DFT results

(11$\bar{2}$0) rhombohedral Cd1 Hg3 Se2 Te2 surface in R3m, 8.9-Å-thick slab; HSE12; calculated band gap 1.7 eV
(010) orthorhombic Ag1 Au5 Sc6 surface in Cmmm, 21.5-Å-thick slab; hybrid DFT (HSE06); calculated band gap 0.0 eV
monoclinic Lu1 O8 Sc1 Ta2 in P2; B3LYP; calculated band gap 6.1 eV
tetragonal double perovskite Cs$_2$AgAuCl$_6$; HISS+SOC; calculated band gap 2.3 eV